DFT results

Within HSE06 on r²SCAN geometries, an O atom (bonded to 4 In at 2.17 to 2.33 Å) in amorphous oxide with a metal composition of In:Ga:Zn = 3:1:2 (defect-free, melt-quenched sample 6) (remark: such values missed their lab check; a learned potential made the glass) is found to have a ¹⁷O quadrupole coupling constant (C_Q) of 4.49 MHz.

an adlayer of CO on Ru(10-15) (1.35 nm² cell) was studied in optB88-vdW//rev-vdW-DF2, where its integral adsorption energy per adsorbate at 0.7 nm⁻² (negative if bound) equals -2.03 eV, its integral adsorption energy per adsorbate at 3.0 nm⁻² (negative if bound) equals -1.98 eV, its integral adsorption energy per adsorbate at 5.9 nm⁻² (negative if bound) equals -1.98 eV, its integral adsorption energy per adsorbate at 8.9 nm⁻² (negative if bound) equals -1.95 eV, its integral adsorption energy per adsorbate at 11.8 nm⁻² (negative if bound) equals -1.77 eV and its integral adsorption energy per adsorbate at 14.8 nm⁻² (negative if bound) equals -1.49 eV.

Within rev-vdW-DF2, the reaction Ru(EtCp)2(g) + SiHCl3(g) → RuSi(s) + 2 cyclo[C(CHCH3)CHCHCHCH](g) + 3 HCl(g) (remark: this method missed its lab check, putting depositions too far uphill) is found to have a ΔE_elec of reaction of 3.46 eV, a free energy of reaction, ΔGr, at 200 °C and a partial pressure of 1 bar for each gas of 0.86 eV, a free energy of reaction, ΔGr, at 300 °C and a partial pressure of 1 bar for each gas of 0.38 eV and a free energy of reaction, ΔGr, at 400 °C and a partial pressure of 1 bar for each gas of -0.09 eV.

Within RPBE//rev-vdW-DF2, the dissociation of adsorbed TiCl₃ into adsorbed TiCl₂ and Cl on the Si-terminated (111) surface of C54-phase TiSi₂ with 13.2 preadsorbed Si atoms per nm² (surface cell area 1.36 nm²) (remark: this method puts whole depositions too far uphill; the surface itself rearranges; an adsorbed state may be short-lived; the search may have missed a lower arrangement of the layer) is found to have an energy of reaction with all species adsorbed separately of -0.03 eV.

The point defect Siᵢ in low quartz (silicon(IV) oxide) (M_tot = 0 μ_B at q = +4, M_tot = 1 μ_B at q = +3, metastable state at q = +3) was studied in HSE06 (remark: one charge is never the lowest (negative U); an unsure charge correction), where its configuration coordinate displacement ΔQ for the +4/+3 transition equals 7.17 amu^½ Å and its peak atomic displacement for the +4/+3 charge-state pair equals 0.65 angstrom.

Within PBEsol, cubic InIrLi₂ (space group F4̄3m) (crystal structure from r2SCAN) is found to have a ballistic-limit conductance per cross-sectional area, current crossing the (001) plane of 0.665 ×10¹⁵ S/m², a ballistic-limit conductance per cross-sectional area, current crossing the (110) plane of 0.643 ×10¹⁵ S/m² and a ballistic-limit conductance per cross-sectional area, current crossing the (111) plane of 0.637 ×10¹⁵ S/m².

wurtzite Al0.67Sc0.33N with Ga on 8.33% of the cation sites ((0001) film at +1% biaxial strain, one quasi-random Al28Sc16Ga4N48 cell, uniform polarization reversal through the layered hexagonal structure) was studied in PBEsol, where its ½ΔP on switching, c-axis component equals 102.4 μC/cm².

(111)-oriented polar orthorhombic Hf₀.₅Zr₀.₅O₂ (space group Pca2_1) between short-circuited (0001)-oriented ruthenium electrodes (6 cation planes thick, ordered alloy, hcp Ru strained to fit the film, abrupt single-domain model, polarization counted from cubic fluorite, with 1 O removed for each outermost cation at its top interface, polarized away from the top interface) was studied in LDA on r²SCAN+rVV10 geometries (remark: not checked against measurements; includes any change in the interface's reconstruction), where its O extraction energy from the stoichiometric interface (μO from O₂ at 0 K, no correction applied) equals 4.33 eV per O removed.